Calculated properties

GePbS6Se2Zr2 (#8) | rVV10 (remark: doubtful: the cell and its end members may not have kept one structure) | excess enthalpy over a mechanical mixture of Cmc21 ZrGeS3Se and Cmc21 ZrPbS3Se: 15.00 meV/atom